crystal & space group & system & functional & remark & shortest Ti-N distance (among the unstrained crystal's neighbours, at the highest stress) [Å] & longest Ti-N distance (among the unstrained crystal's neighbours, at the highest stress) [Å] \\
\hline
TiN & Fm-3m & under uniaxial tension along [210], all other stress components relaxed & r2SCAN & past the first instability in r2SCAN & 2.07 & 2.38 \\